Simulation summary

| compound | space group | functional | result |
|---|---|---|---|
| BiSbSiO5 | P21, #4 | HSE06 hybrid DFT | calculated least direct gap 4.93 eV; calculated band gap with spin-orbit coupling 4.33 eV |
| Ta3C2S2 | P-3m1, #164 | r2SCAN meta-GGA | density 10.19 g/cm³; energy above competing phases 68 meV/atom; cohesive energy 7.33 eV/atom; states at Fermi level 0.50 per eV per atom |
| Nb5Si3 | I4/mcm, #140 | r2SCAN meta-GGA | bulk modulus 205 GPa |
| Ir2Zn2Al | I4/mmm, #139 | r2SCAN meta-GGA | shear modulus 103 GPa; Young's modulus 264 GPa |